Relaxed structures from a DFT study of a Si vacancy near the interface of Al2O3 on Si(001)

They can include metastable forms and reference structures, such as a clean host or a free molecule. Learned potentials proposed many of the starting structures, and made any amorphous part.

A periodic cell (Al54H4O93Si103, charge -3, net moment 1 μB), relaxed in HSE06:
254
Lattice="10.8885 0 0 0 10.8885 0 0.0498 0.3116 31.9149" pbc="T T T"
O 1.455 4.279 0.084
O 4.049 7.119 0.14
Si 6.029 10.462 0.55
Si 8.389 2.607 0.593
Si 0.246 5.334 0.577
Si 5.121 5.951 0.577
Si 10.726 0.483 0.74
Si 7.763 8.81 0.725
Si 2.569 3.244 0.776
Si 3.059 8.276 0.763
Si 6.899 1.37 1.903
Si 9.574 4.201 1.921
Si 1.398 7.006 1.873
Si 6.814 7.008 1.895
Si 1.45 1.595 2.029
Si 4.322 9.718 2.042
Si 9.53 9.75 1.959
Si 4.123 4.397 2.053
Si 5.53 2.873 3.212
Si 8.22 5.63 3.217
Si 2.869 0.199 3.304
Si 0.079 8.377 3.262
Si 8.26 0.196 3.432
Si 0.022 2.907 3.388
Si 2.737 5.737 3.396
Si 5.56 8.316 3.429
Si 6.871 4.254 4.597
Si 9.583 7.003 4.613
Si 4.177 1.58 4.68
Si 1.409 4.3 4.7
Si 1.464 9.739 4.666
Si 9.634 1.543 4.794
Si 4.119 7.061 4.784
Si 6.91 9.689 4.758
Si 2.763 2.914 6.037
Si 8.203 2.926 6.038
Si 5.502 5.6 5.999
Si 0.051 5.676 6.032
Si 0.196 0.228 6.124
Si 5.514 0.177 6.058
Si 8.283 8.332 6.07
Si 2.829 8.492 6.154
Si 6.836 1.573 7.409
Si 4.176 4.228 7.37
Si 9.566 4.294 7.373
Si 1.432 7.045 7.4
Si 6.867 6.955 7.371
Si 9.668 9.716 7.394
Si 1.623 1.518 7.581
Si 4.125 9.929 7.602
Si 8.233 0.16 8.709
Si 0.045 2.887 8.676
Si 2.787 5.6 8.693
Si 5.497 8.346 8.693
Si 5.265 2.684 8.789
Si 8.185 5.588 8.753
Si 0.15 8.437 8.802
Si 3.42 0.86 9.365
Si 6.757 4.138 9.996
Si 1.401 4.228 10.04
Si 9.594 7.015 10.037
Si 1.597 9.89 10.035
Si 9.59 1.514 10.088
Si 4.139 6.963 10.069
Si 6.863 9.68 10.072
Si 5.329 0.229 11.118
Si 2.734 2.626 11.134
Si 8.128 2.831 11.4
Si 0.036 5.615 11.353
Si 5.511 5.556 11.399
Si 2.741 8.329 11.397
Si 8.211 8.306 11.429
Si 0.049 10.996 11.451
Si 4.099 4.035 12.53
Si 4.223 9.693 12.606
Si 6.733 1.399 12.703
Si 9.515 4.266 12.66
Si 1.388 6.925 12.747
Si 1.397 1.525 12.758
Si 6.885 6.926 12.813
Si 9.52 9.669 12.829
Si 2.822 5.436 13.897
Si 10.825 2.922 14.017
Si 2.858 10.973 13.994
Si 5.43 2.821 14.068
Si 10.879 8.258 14.142
Si 5.508 8.394 14.058
Si 8.265 5.548 14.189
Si 8.101 11.024 14.206
Si 4.139 6.9 15.189
Si 1.428 4.18 15.307
Si 1.459 9.648 15.325
Si 4.097 1.455 15.505
Si 9.477 1.626 15.474
Si 6.806 4.156 15.467
Si 9.586 6.92 15.657
Si 6.758 9.65 15.674
Si 0.478 0.597 16.346
Si 2.155 2.278 16.504
Si 5.687 5.869 16.595
Si 2.674 8.082 16.56
Si 0.515 5.785 16.716
Si 5.587 0.405 17.037
Si 7.94 2.704 16.987
Si 7.952 8.074 17.001
O 1.565 6.99 17.165
O 6.827 6.88 17.29
O 6.957 1.356 17.493
H 4.91 5.328 17.731
H 0.205 0.343 17.803
O 3.583 8.654 17.766
O 2.16 2.352 18.19
O 0.436 5.024 18.189
O 8.245 3.318 18.443
O 8.48 8.717 18.4
O 5.198 0.364 18.71
Al 1.594 0.843 19.213
Al 1.077 3.607 19.196
O 1.499 10.016 19.306
Al 7.01 0.883 19.353
Al 3.7 8.263 19.427
O 8.772 0.591 19.594
O 2.509 4.654 19.585
O 5.398 7.597 19.639
O 0.345 2.045 19.681
Al 1.151 6.03 19.695
O 5.431 4.675 19.838
O 7.915 5.595 19.853
Al 8.632 9.622 19.908
Al 6.256 6.146 20.02
O 2.232 7.458 20.006
Al 7.612 3.755 20.093
O 10.681 7.186 20.083
O 6.573 2.271 20.309
Al 0.846 8.759 20.344
O 6.902 10.167 20.324
Al 4.433 0.217 20.364
O 2.886 1.058 20.459
Al 9.825 1.591 20.601
Al 3.907 4.41 20.563
O 0.296 4.659 20.561
Al 9.109 6.624 20.679
O 4.263 9.412 20.665
O 10.152 9.6 20.805
Al 5.994 8.734 20.946
O 9.054 3.122 21.137
O 8.064 8.089 21.083
O 4.129 3.021 21.63
O 6.121 6.565 21.793
O 5.202 0.722 21.907
O 10.595 0.915 22.03
Al 2.815 1.87 22.028
Al 5.849 2.482 22.044
O 3.413 5.474 22.004
O 6.924 4.03 22.061
Al 10.427 4.429 22.111
O 1.361 9.184 22.116
O 9.084 5.686 22.217
O 1.535 3.079 22.383
Al 10.635 10.021 22.504
Al 4.66 6.446 22.743
O 6.185 9.122 22.723
O 7.356 1.649 22.899
Al 8.319 3.104 22.941
Al 8.203 8.421 22.873
Al 6.646 10.915 22.881
Al 2.174 4.616 22.959
O 0.719 5.578 23.051
Al 7.221 5.558 23.082
O 9.988 8.286 23.186
O 8.324 10.191 23.25
O 2.175 0.857 23.314
O 3.975 7.942 23.259
O 10.067 3.157 23.409
Al 2.419 8.746 23.404
Al 0.434 1.803 23.476
Al 10.904 6.968 23.936
O 5.296 2.718 23.977
O 5.482 5.559 23.995
O 7.647 7.137 23.955
O 10.733 10.809 24.233
O 7.969 4.34 24.299
Al 4.975 9.159 24.268
O 2.99 4.121 24.425
O 5.71 10.815 24.482
O 1.463 7.819 24.57
Al 4.748 4.191 24.703
O 3.185 9.726 24.73
Al 9.119 10.47 24.825
Al 2.135 0.438 25.078
Al 5.079 1.413 25.096
O 1.053 2.054 25.268
O 10.264 6.137 25.354
Al 8.88 5.049 25.59
Al 7.399 7.67 25.643
O 5.71 8.285 25.646
O 3.445 1.559 25.69
O 8.55 9.035 25.692
Al 2.329 3.148 25.85
O 8.522 0.588 26.176
Al 2.01 8.441 26.186
O 7.736 6.093 26.442
O 1.439 10.224 26.447
O 4.5 4.335 26.483
O 5.875 2.004 26.578
O 1.863 4.905 26.552
O 9.879 4.209 26.811
O 3.477 7.434 26.768
Al 0.293 5.737 26.913
Al 3.404 5.697 27.069
Al 7.36 1.37 27.2
O 0.805 7.517 27.166
Al 8.227 9.758 27.349
Al 5.203 8.113 27.43
O 2.756 2.891 27.738
Al 4.742 2.871 27.701
O 7.26 8.282 27.665
Al 0.429 10.853 27.786
O 9.936 9.726 27.926
Al 9.691 2.982 28.021
O 7.976 2.651 28.189
Al 7.634 6.585 28.171
O 7.067 10.885 28.231
O 5.669 6.542 28.269
O 10.625 1.518 28.354
O 4.723 9.435 28.39
O 9.453 6.891 28.531
Al 10.648 8.143 28.461
O 0.532 5.232 28.673
O 4.447 1.363 28.8
O 3.338 5.276 28.845
Al 1.921 4.201 28.884
Al 2.718 1.559 28.977
O 5.625 3.792 28.966
O 1.823 10.961 28.953
Al 5.477 10.755 29.17
O 7.986 5.229 29.292
Al 5.018 5.414 29.447
Al 7.308 3.646 29.561
Al 9.841 5.423 29.645
O 9.931 3.53 29.689
O 0.578 8.655 29.827
O 1.658 2.713 29.895
Al 10.864 2.096 30.24
Al 1.417 9.973 30.416
O 5.747 10.932 30.873
O 0.431 0.465 31.071
O 5.527 5.591 31.057
O 7.579 3.178 31.171
O 10.342 6.036 31.174
H 8.237 8.752 31.251
O 2.641 9.599 31.504
H 3.414 2.944 31.583
O 9.821 2.021 31.899

A periodic cell (Al54H4O93Si103, charge -4), relaxed in HSE06:
254
Lattice="10.8885 0 0 0 10.8885 0 0.0498 0.3116 31.9149" pbc="T T T"
O 1.405 4.216 0.111
O 4.009 7.079 0.149
Si 5.989 10.43 0.547
Si 8.354 2.585 0.589
Si 0.212 5.292 0.592
Si 5.088 5.915 0.582
Si 10.687 0.468 0.735
Si 7.714 8.767 0.722
Si 2.522 3.179 0.789
Si 3.025 8.237 0.781
Si 6.858 1.337 1.892
Si 9.532 4.168 1.937
Si 1.365 6.955 1.881
Si 6.774 6.97 1.91
Si 9.487 9.715 1.94
Si 4.094 4.333 2.037
Si 1.398 1.551 2.058
Si 4.291 9.679 2.053
Si 5.498 2.83 3.223
Si 8.171 5.583 3.241
Si 0.026 8.327 3.246
Si 2.83 0.154 3.315
Si 8.202 0.147 3.419
Si 10.853 2.862 3.412
Si 2.701 5.657 3.383
Si 5.517 8.27 3.446
Si 6.83 4.204 4.634
Si 9.541 6.959 4.624
Si 1.411 9.675 4.642
Si 4.143 1.535 4.692
Si 1.375 4.241 4.718
Si 9.541 1.503 4.795
Si 4.09 6.958 4.763
Si 6.863 9.65 4.774
Si 5.447 5.526 6.046
Si 10.895 5.616 6.04
Si 5.479 0.148 6.088
Si 0.101 0.155 6.071
Si 2.758 2.882 6.065
Si 8.126 2.86 6.1
Si 8.233 8.283 6.081
Si 2.763 8.364 6.083
Si 9.534 4.237 7.399
Si 6.828 6.906 7.396
Si 1.392 6.973 7.406
Si 9.612 9.67 7.401
Si 1.503 1.455 7.486
Si 6.734 1.552 7.523
Si 4.177 4.133 7.472
Si 4.049 9.769 7.489
Si 8.204 0.135 8.728
Si 0.047 2.86 8.717
Si 2.767 5.559 8.712
Si 5.473 8.326 8.718
Si 8.157 5.543 8.785
Si 0.089 8.364 8.785
Si 3.092 0.491 9.04
Si 5.111 2.527 9.04
Si 6.724 4.091 10.003
Si 1.512 9.791 10.039
Si 9.571 1.494 10.108
Si 1.434 4.18 10.095
Si 4.127 6.93 10.084
Si 9.559 6.977 10.057
Si 6.819 9.699 10.109
Si 5.35 0.389 11.078
Si 2.902 2.608 11.088
Si 8.131 2.83 11.434
Si 5.521 5.542 11.418
Si 0.045 5.603 11.359
Si 2.773 8.337 11.416
Si 8.2 8.317 11.435
Si 0.075 0.139 11.473
Si 4.082 4.064 12.566
Si 4.262 9.784 12.556
Si 6.772 1.365 12.745
Si 1.472 1.582 12.728
Si 9.54 4.257 12.685
Si 1.387 6.934 12.759
Si 6.886 6.934 12.819
Si 9.532 9.678 12.839
Si 2.83 5.462 13.925
Si 10.857 2.908 14.037
Si 5.517 8.44 14.024
Si 2.868 10.988 13.991
Si 5.426 2.801 14.054
Si 8.27 5.551 14.194
Si 10.88 8.266 14.165
Si 8.148 0.14 14.267
Si 4.106 6.995 15.165
Si 1.451 4.182 15.332
Si 1.457 9.678 15.338
Si 6.814 4.122 15.434
Si 4.118 1.441 15.522
Si 9.497 1.657 15.528
Si 9.597 6.902 15.686
Si 6.763 9.633 15.695
Si 0.497 0.628 16.384
Si 5.65 5.851 16.448
Si 2.194 2.282 16.535
Si 2.662 8.128 16.6
Si 0.543 5.778 16.746
Si 7.916 2.718 17.017
Si 7.977 8.074 17.035
Si 5.6 0.386 17.07
O 1.578 7.002 17.192
O 6.824 6.78 17.388
O 6.957 1.355 17.523
H 4.911 5.386 17.665
H 0.241 0.346 17.835
O 3.586 8.681 17.801
O 2.232 2.353 18.226
O 0.483 5.019 18.22
O 8.151 3.392 18.451
O 8.435 8.693 18.468
O 5.229 0.31 18.738
Al 6.369 6.184 19.112
Al 1.196 3.62 19.227
Al 1.659 0.851 19.26
O 1.517 10.03 19.319
Al 7.01 0.89 19.394
O 2.637 4.707 19.529
Al 3.752 8.255 19.455
O 8.776 0.619 19.623
O 5.435 7.57 19.562
O 0.406 2.067 19.714
O 5.616 4.72 19.719
O 7.952 5.707 19.733
Al 1.202 6.059 19.687
O 2.258 7.481 20.017
Al 8.622 9.663 19.972
Al 7.481 3.868 20.105
O 10.703 7.199 20.074
O 6.567 2.279 20.331
Al 0.867 8.776 20.357
O 6.887 10.18 20.413
Al 4.52 11.004 20.424
O 2.981 1.009 20.475
Al 4.064 4.497 20.501
Al 9.839 1.657 20.601
O 0.455 4.665 20.599
Al 9.084 6.709 20.632
O 4.335 9.316 20.751
O 10.177 9.631 20.814
Al 6.091 8.513 21.041
O 9.048 3.199 21.094
O 8.098 8.164 21.124
O 4.208 3.085 21.554
O 6.128 6.758 21.855
O 5.177 0.752 21.975
Al 2.965 1.866 22.023
O 6.917 4.094 22.025
O 3.475 5.515 21.958
O 10.585 0.961 22.056
Al 5.872 2.508 22.051
Al 10.417 4.528 22.062
O 9.078 5.747 22.145
O 1.382 9.203 22.122
O 1.659 3.071 22.363
Al 10.661 10.054 22.518
Al 4.68 6.508 22.742
O 6.258 9.159 22.802
O 7.375 1.704 22.895
Al 8.346 3.168 22.893
Al 2.208 4.658 22.885
Al 8.225 8.476 22.926
Al 6.684 10.945 22.895
O 0.745 5.624 23.025
Al 7.205 5.649 23.023
O 10.011 8.316 23.199
O 2.219 0.87 23.285
O 10.118 3.243 23.336
O 3.985 7.984 23.305
O 8.391 10.257 23.276
Al 0.524 1.921 23.385
Al 2.433 8.786 23.422
Al 0.044 7 23.934
O 5.27 2.746 23.959
O 5.496 5.589 23.984
O 7.711 7.155 23.988
O 7.992 4.392 24.244
Al 5.006 9.191 24.284
O 10.832 10.759 24.266
O 2.986 4.2 24.404
O 5.728 10.852 24.508
O 1.48 7.842 24.581
Al 4.745 4.232 24.68
O 3.176 9.753 24.771
Al 9.196 10.489 24.851
Al 2.07 0.452 25.045
Al 5.049 1.439 25.081
O 1.043 2.111 25.202
O 10.284 6.155 25.345
Al 8.883 5.081 25.559
O 3.413 1.586 25.66
Al 7.419 7.692 25.657
O 5.729 8.306 25.664
O 8.567 9.064 25.708
Al 2.336 3.173 25.805
O 8.563 0.618 26.185
Al 2.026 8.481 26.186
O 7.748 6.107 26.449
O 4.501 4.356 26.465
O 1.435 10.256 26.478
O 5.865 2.022 26.56
O 1.862 4.905 26.582
O 9.869 4.225 26.795
O 3.485 7.452 26.77
Al 0.288 5.759 26.909
Al 3.413 5.716 27.056
Al 7.357 1.385 27.172
O 0.813 7.539 27.167
Al 5.207 8.125 27.431
Al 8.233 9.776 27.36
O 2.769 2.894 27.715
Al 4.739 2.887 27.686
O 7.273 8.297 27.68
Al 0.429 10.863 27.814
Al 9.683 2.994 28.003
O 9.934 9.74 27.952
O 7.967 2.663 28.172
Al 7.638 6.597 28.175
O 7.059 10.906 28.214
O 5.674 6.557 28.273
O 10.624 1.533 28.35
O 4.72 9.444 28.39
O 9.455 6.903 28.54
Al 10.652 8.152 28.464
O 0.518 5.246 28.668
O 4.45 1.377 28.795
Al 1.916 4.214 28.811
O 3.338 5.287 28.828
Al 2.72 1.578 28.969
O 5.624 3.804 28.951
O 1.828 10.977 28.977
Al 5.472 10.768 29.16
O 7.98 5.239 29.296
Al 5.014 5.421 29.439
Al 7.306 3.652 29.55
Al 9.836 5.427 29.644
O 9.912 3.536 29.68
O 0.58 8.666 29.831
O 1.647 2.742 29.858
Al 10.862 2.115 30.233
Al 1.416 9.982 30.43
O 5.722 10.914 30.868
O 0.424 0.477 31.07
O 5.508 5.579 31.054
O 7.555 3.169 31.161
O 10.326 6.016 31.185
H 8.18 8.702 31.247
O 2.613 9.577 31.535
H 3.338 2.843 31.595
O 9.792 2.011 31.891

A periodic cell (Al54H4O93Si103, charge -1, net moment 1 μB), relaxed in HSE06:
254
Lattice="10.8885 0 0 0 10.8885 0 0.0498 0.3116 31.9149" pbc="T T T"
O 9.745 1.73 0.001
O 1.421 4.291 0.112
O 4.006 7.144 0.15
Si 5.989 10.473 0.537
Si 8.365 2.622 0.581
Si 0.211 5.347 0.572
Si 5.08 5.978 0.572
Si 10.692 0.5 0.727
Si 7.727 8.825 0.729
Si 2.547 3.275 0.789
Si 3.016 8.299 0.768
Si 6.842 1.397 1.873
Si 9.538 4.219 1.914
Si 1.356 7.021 1.87
Si 6.768 7.035 1.904
Si 1.43 1.604 2.011
Si 4.29 9.731 2.042
Si 9.479 9.774 1.968
Si 4.082 4.45 2.08
Si 5.497 2.907 3.197
Si 8.184 5.65 3.204
Si 0.032 8.383 3.248
Si 2.836 0.21 3.294
Si 8.161 0.21 3.413
Si 10.89 2.917 3.356
Si 2.694 5.795 3.426
Si 5.51 8.338 3.442
Si 6.833 4.29 4.584
Si 9.539 7.014 4.606
Si 1.427 9.737 4.638
Si 4.154 1.594 4.653
Si 9.558 1.567 4.713
Si 1.373 4.312 4.686
Si 4.067 7.14 4.84
Si 6.832 9.711 4.788
Si 0.048 0.174 6.003
Si 2.748 2.912 6.003
Si 8.207 2.971 5.991
Si 5.459 5.633 5.99
Si 0.028 5.688 6.012
Si 5.448 0.232 6.104
Si 8.22 8.336 6.054
Si 2.764 8.593 6.242
Si 4.138 4.245 7.345
Si 1.405 1.516 7.352
Si 6.902 1.581 7.351
Si 9.552 4.314 7.36
Si 1.402 7.038 7.393
Si 6.794 7.002 7.373
Si 9.62 9.677 7.378
Si 4.043 10.118 7.786
Si 8.243 0.158 8.695
Si 0.015 2.87 8.681
Si 5.48 2.859 8.691
Si 2.781 5.611 8.686
Si 8.163 5.623 8.734
Si 0.065 8.356 8.785
Si 5.436 8.404 8.755
Si 4.136 1.173 9.656
Si 1.528 9.782 9.914
Si 1.435 4.183 9.999
Si 9.595 1.484 10.094
Si 6.838 4.207 10.059
Si 9.586 6.948 10.051
Si 4.125 6.952 10.089
Si 6.936 9.633 10.07
Si 2.772 2.607 11.148
Si 5.519 0.132 11.29
Si 0.07 5.561 11.348
Si 8.178 2.83 11.418
Si 5.518 5.572 11.426
Si 2.697 8.312 11.363
Si 0.074 10.935 11.397
Si 8.25 8.262 11.455
Si 4.139 4.023 12.546
Si 4.182 9.642 12.614
Si 1.418 1.45 12.723
Si 9.55 4.254 12.681
Si 1.396 6.897 12.745
Si 6.817 1.443 12.786
Si 6.9 6.919 12.839
Si 9.553 9.648 12.828
Si 2.822 5.407 13.902
Si 10.864 2.884 13.995
Si 2.872 10.953 14.01
Si 5.443 2.82 14.109
Si 10.893 8.229 14.143
Si 5.515 8.379 14.066
Si 8.285 5.532 14.202
Si 8.144 10.988 14.228
Si 4.154 6.87 15.181
Si 1.442 4.141 15.314
Si 1.472 9.62 15.325
Si 4.107 1.436 15.518
Si 9.513 1.604 15.47
Si 6.833 4.148 15.486
Si 9.601 6.905 15.663
Si 6.763 9.64 15.68
Si 0.486 0.555 16.364
Si 2.162 2.244 16.526
Si 5.702 5.856 16.603
Si 2.692 8.054 16.556
Si 0.523 5.757 16.72
Si 7.967 2.687 16.997
Si 7.97 8.065 17
Si 5.606 0.4 17.052
O 1.576 6.965 17.124
O 6.842 6.876 17.261
O 6.984 1.341 17.48
H 4.92 5.311 17.73
O 3.611 8.62 17.749
H 0.181 0.287 17.803
O 2.178 2.329 18.196
O 0.448 5.005 18.182
O 8.278 3.312 18.435
O 8.507 8.719 18.377
O 5.203 0.365 18.699
Al 1.616 0.83 19.25
Al 1.077 3.596 19.218
O 1.516 10.005 19.284
Al 7.032 0.872 19.369
Al 3.725 8.243 19.422
O 8.79 0.583 19.589
O 2.509 4.64 19.591
O 5.424 7.583 19.626
O 0.354 2.026 19.672
Al 1.161 6.018 19.717
O 5.42 4.677 19.826
O 7.924 5.584 19.85
Al 8.649 9.609 19.905
Al 6.264 6.129 20.045
O 2.246 7.448 19.985
Al 7.643 3.746 20.105
O 10.694 7.177 20.078
O 6.589 2.272 20.296
Al 0.863 8.753 20.341
O 6.914 10.149 20.289
Al 4.448 0.207 20.375
O 2.902 1.047 20.477
Al 9.839 1.576 20.609
Al 3.909 4.405 20.574
O 0.289 4.649 20.557
O 4.282 9.4 20.65
Al 9.123 6.61 20.685
O 10.171 9.597 20.793
Al 6.014 8.723 20.941
O 9.07 3.107 21.136
O 8.079 8.084 21.072
O 4.143 3.013 21.63
O 6.129 6.564 21.799
O 5.232 0.713 21.898
O 10.617 0.903 22.028
Al 2.824 1.875 22.042
Al 5.864 2.478 22.046
O 3.42 5.472 22.008
O 6.939 4.027 22.053
Al 10.444 4.42 22.123
O 1.378 9.177 22.108
O 9.095 5.673 22.217
O 1.544 3.086 22.379
Al 10.648 10.01 22.503
O 6.206 9.121 22.714
Al 4.668 6.444 22.752
O 7.369 1.647 22.898
Al 8.331 3.101 22.948
Al 8.209 8.42 22.871
Al 6.662 10.912 22.895
Al 2.183 4.618 22.971
O 0.728 5.579 23.048
Al 7.229 5.552 23.089
O 9.998 8.283 23.174
O 2.183 0.859 23.318
O 3.987 7.944 23.254
O 8.338 10.189 23.25
O 10.078 3.145 23.412
Al 2.428 8.744 23.405
Al 0.439 1.788 23.487
Al 10.911 6.969 23.936
O 5.303 2.714 23.975
O 5.492 5.551 23.996
O 7.659 7.133 23.952
O 10.744 10.805 24.232
O 7.978 4.336 24.299
Al 4.982 9.158 24.269
O 2.995 4.124 24.437
O 5.72 10.812 24.482
O 1.469 7.819 24.572
Al 4.757 4.185 24.709
O 3.195 9.726 24.728
Al 9.132 10.463 24.828
Al 2.149 0.432 25.081
Al 5.086 1.409 25.096
O 1.057 2.044 25.275
O 10.273 6.139 25.354
Al 8.884 5.055 25.588
Al 7.406 7.67 25.64
O 5.717 8.283 25.643
O 3.453 1.556 25.689
O 8.564 9.029 25.696
Al 2.335 3.138 25.852
O 8.532 0.578 26.184
Al 2.015 8.438 26.189
O 7.738 6.094 26.442
O 1.449 10.224 26.448
O 4.508 4.331 26.488
O 5.879 1.999 26.58
O 1.865 4.892 26.584
O 9.88 4.219 26.814
O 3.483 7.431 26.763
Al 0.292 5.743 26.919
Al 3.415 5.696 27.068
Al 7.364 1.364 27.198
O 0.812 7.519 27.177
Al 5.207 8.112 27.426
Al 8.234 9.756 27.351
O 2.758 2.878 27.733
Al 4.746 2.868 27.701
O 7.258 8.286 27.667
Al 0.426 10.865 27.765
O 9.945 9.731 27.938
Al 9.686 2.989 28.013
O 7.975 2.65 28.184
Al 7.631 6.59 28.167
O 7.07 10.884 28.239
O 10.63 1.531 28.347
O 5.671 6.543 28.273
O 4.715 9.43 28.388
O 9.45 6.897 28.532
Al 10.652 8.145 28.47
O 0.523 5.234 28.683
O 4.446 1.361 28.803
Al 1.92 4.201 28.839
O 3.339 5.273 28.844
Al 2.718 1.555 28.973
O 5.623 3.79 28.975
O 1.804 10.963 28.961
Al 5.471 10.753 29.153
O 7.979 5.235 29.296
Al 5.015 5.413 29.444
Al 7.309 3.647 29.545
Al 9.832 5.429 29.636
O 9.915 3.529 29.692
O 1.664 2.722 29.895
O 0.563 8.633 29.862
Al 10.869 2.103 30.209
Al 1.386 9.976 30.411
O 5.713 10.922 30.87
O 0.389 0.47 31.07
O 5.49 5.605 31.071
O 7.552 3.193 31.171
O 10.305 6.043 31.18
H 8.206 8.745 31.267
O 2.591 9.644 31.541
H 3.424 2.993 31.614
